Calculations on Y₂CuGa in Fm3̄m, no. 225 with r²SCAN yield a density of states within about 0.2 eV of the Fermi level of 0.617 states/eV per atom, a mean Fermi velocity of 3.231 10⁵ m/s, a shear modulus (Hill average) of 39.72 GPa, a Young's modulus (Hill average) of 101.0 GPa, an elastic constant C11 of 117.9 GPa and an elastic constant C12 of 51.47 GPa. Calculations on GaAl₃BAs₅ in R3m, no. 160 with PET-OMat-S (machine-learned potential) yield a bulk modulus of 71 GPa. Calculations on Fr₂BaSrF₆ in Fm3̄m, no. 225 (biaxially strained by -1% in the (111) plane) with HSE06 yield a lowest optical phonon at the zone centre (negative if imaginary) of -64.99 cm⁻¹. Calculations on SrMgSi₄ in P6/mmm, no. 191 with PET-MAD-S 1.6 (machine-learned potential) yield a lowest optical phonon at the zone centre (negative if imaginary) of -48.28 cm⁻¹.